formula; space group; system; method; calculated E_g [eV]; measured
S3Sb3ScTe3; Pm; -; HSE06+D3(BJ); 0.71; -
CaCs2S4Zn2; C2/m; on the lattice of Cs2CaCd2S4; r2SCAN+SOC; 2.85; -
SbSe4Te; C2/m; C2/m order; DFT (LDA); 0.00; -
InAl4BAs6; P3m1; -; DFT-HSE06; 0.25; -
germanium disulfide; Ibam; -; r2SCANh; 2.86; GeS2 (phase not stated): band gap 3.4 eV
ordered CaMgSi0.5Ge0.5; Pmc2_1; -; WC; 0.00; -
In2AlN3; P3m1; -; r2SCAN0; 2.34; -
ordered Cs0.5Rb0.5O; C2/c; -; GW (G₀W₀@r2SCAN); 3.68; -
In2MgN4Si; I-42m; -; DFT-HSE06; 2.51; -
AuGaGeSe4; I-4; -; DFT (LDA); 0.49; -
NiPt5Cu4; P4/mmm; -; DFT-PBEsol; 0.00; -
ordered Mo0.5W0.5Si2; P4/nmm; +2% biaxial strain in the (001) plane, other dimensions held; DFT-HSE06; 0.00; -
AuCl2Li; R-3m; -; mBEEF; 3.35; -
MoNb7; P4/mmm; -0.75% biaxial strain in the (110) plane; r2SCAN+D3(BJ); 0.00; -
ordered Mg0.5Zn0.5ZrPt2; R3m; R3m order with 25% unlike pairs; r2SCAN+SOC; 0.00; -
ordered TaSnS3.5Se0.5; P3m1; at 0.5 GPa; HSE12s; 0.00; -
ordered PtS0.5Se1.5; -; nanosheet; HSE03; 1.88; -
CSi7Sn8; R3m; at 4 GPa; HSE12; 0.00; -
FeK2Se2; Ibam; -; DFT-HSE06; 1.59; -
Pt3Si; C2/m; +0.75% biaxial strain in the (001) plane; DFT-HSE06; 0.00; -
B2InN3; P6_3/m; -; rVV10; 2.11; -
TiB; Pnma; +2.4% biaxial strain in the (010) plane; DFT-PBEsol; 0.00; unstrained TiB (Pnma): band gap 0 eV (a metal, no gap)
ordered CaHf0.5Ti0.5O3; I4/m; at 6 GPa; DFT-PBEsol; 2.99; -
TiGeO4; I-4; -; optB86b-vdW; 3.85; -